DFT results

## low-density a-InGaZnO4 (ρ = 5.24 g/cm³), Ga atom (with a share of the trapped electrons; neighbours O at 1.87, 1.89 and 1.92 Å; nearest metal Zn at 2.46 Å; 3.07 Å from the defect) at interstitial H (charge -1; as a hydroxyl; nearest metals Zn at 2.7 Å, In at 2.7 Å, Ga at 3.0 Å, Ga at 3.1 Å and In at 3.2 Å)
HSE06 on r²SCAN geometries results
remark: such values missed their lab check; a learned potential made the glass; metals trap two of the electrons, and in HSE06 such forms are almost never as stable as charge +1; includes a lasting rearrangement of the glass; the sign means little, as η is near 1
⁷¹Ga quadrupolar coupling constant C_Q: 12.5 MHz
EFG asymmetry parameter η: 0.88

## amorphous In-Ga oxide (In:Ga = 1:2), Ga atom (bonded to 6 O; 3.81 Å from the defect) at interstitial H (charge +1; as a hydroxyl; nearest metals Ga at 2.5 Å, Ga at 2.5 Å, Ga at 2.7 Å, Ga at 3.3 Å and Ga at 3.5 Å)
r²SCAN results
remark: such values missed their lab check; a learned potential made the glass
⁷¹Ga quadrupolar coupling constant C_Q: -25.5 MHz
EFG asymmetry parameter η: 0.07

## amorphous In-Ga oxide (In:Ga = 3:1), Ga atom (bonded to 4 O; 3.17 Å from the defect) at an O vacancy (charge +2; the missing O was bonded to 1 In and 2 Ga; nearest metals Ga at 2.0 Å, Ga at 2.1 Å, In at 2.2 Å, Ga at 3.2 Å and In at 3.2 Å)
r²SCAN results
remark: such values missed their lab check; a learned potential made the glass
⁷¹Ga quadrupolar coupling constant C_Q: 19.4 MHz
EFG asymmetry parameter η: 0.69

## amorphous In-Ga-Zn oxide (In:Ga:Zn = 1:3:2), Ga atom (bonded to 4 O at 1.83 to 1.87 Å) (the higher in coupling of 2 such), defect-free, quenched sample 5
r²SCAN results
remark: such values missed their lab check; a learned potential made the glass
⁷¹Ga quadrupolar coupling constant C_Q: 16.2 MHz
EFG asymmetry parameter η: 0.35

## amorphous Ga2O3, Ga atom (bonded to 5 O; 3.53 Å from the defect) at interstitial H (charge -1; as H on metal; nearest metals Ga at 1.7 Å, Ga at 1.8 Å, Ga at 2.6 Å, Ga at 3.2 Å and Ga at 3.4 Å)
r²SCAN results
remark: such values missed their lab check; a learned potential made the glass; usually not the lowest form at this charge
⁷¹Ga quadrupolar coupling constant C_Q: 9.6 MHz
EFG asymmetry parameter η: 0.82

## a-InGaO (In:Ga = 1:5), Ga atom (bonded to 5 O; to 4 O without the defect; 2.60 Å from the defect) at interstitial H (charge -1; as a hydroxyl; nearest metals Ga at 2.6 Å, Ga at 2.6 Å, Ga at 2.7 Å, Ga at 2.8 Å and Ga at 2.8 Å)
LAK on r²SCAN geometries results
remark: such values missed their lab check; a learned potential made the glass; metals trap two of the electrons, and in HSE06 such forms are almost never as stable as charge +1; includes a lasting rearrangement of the glass
⁷¹Ga quadrupolar coupling constant C_Q: -12.4 MHz

## amorphous 1:1:4 indium-gallium-zinc oxide, Ga atom (with a share of the trapped electrons; neighbours O at 2.01, 2.03 and 2.05 Å; nearest metal Zn at 2.62 Å; 1.45 Å from the defect) at an O vacancy (charge 0; the missing O was bonded to 1 In, 1 Ga and 1 Zn; nearest metals Ga at 1.4 Å, Zn at 1.5 Å, In at 2.8 Å, Ga at 3.3 Å and Zn at 3.5 Å)
LAK on r²SCAN geometries results
remark: such values missed their lab check; a learned potential made the glass
⁷¹Ga quadrupolar coupling constant C_Q: -22.1 MHz
EFG asymmetry parameter η: 0.34

## a-GaZnO (Ga:Zn = 1:1), Ga atom (bonded to 4 O; 3.49 Å from the defect) at interstitial H (charge -1; as H on metal; nearest metals Zn at 1.6 Å, Ga at 2.6 Å, Zn at 2.6 Å, Zn at 3.0 Å and Ga at 3.1 Å)
r²SCAN results
remark: such values missed their lab check; a learned potential made the glass; usually not the lowest form at this charge
⁷¹Ga quadrupolar coupling constant C_Q: -16.3 MHz
EFG asymmetry parameter η: 0.42

## a-GaZnO (Ga:Zn = 5:1), Ga atom (bonded to 4 O; 3.29 Å from the defect) at an O vacancy holding two H (charge 0; as two H on metals; the missing O was bonded to 3 Ga; nearest metals Ga at 1.6 Å, Ga at 2.0 Å, Ga at 2.1 Å, Ga at 3.5 Å and Ga at 3.5 Å)
r²SCAN results
remark: such values missed their lab check; a learned potential made the glass
⁷¹Ga quadrupolar coupling constant C_Q: 23.2 MHz
EFG asymmetry parameter η: 0.58

## amorphous In-Ga-Zn oxide (In:Ga:Zn = 1:1:2), Ga atom (neighbours O at 1.77, 1.78 and 1.83 Å; nearest metal Ga at 2.90 Å; 2.96 Å from the defect) at an O vacancy (charge +2; the missing O was bonded to 1 In, 1 Ga and 2 Zn; nearest metals Zn at 2.4 Å, In at 2.5 Å, Zn at 2.7 Å, Zn at 2.9 Å and Ga at 3.0 Å)
r²SCAN results
remark: such values missed their lab check; a learned potential made the glass; includes a lasting rearrangement of the glass
⁷¹Ga quadrupolar coupling constant C_Q: 61.9 MHz
EFG asymmetry parameter η: 0.28

## amorphous 3:1:2 indium-gallium-zinc oxide, Ga atom (bonded to 5 O at 1.90 to 2.14 Å), non-defective cell, melt-quench realization 5
LAK on r²SCAN geometries results
remark: such values missed their lab check; a learned potential made the glass
⁷¹Ga quadrupolar coupling constant C_Q: 32.9 MHz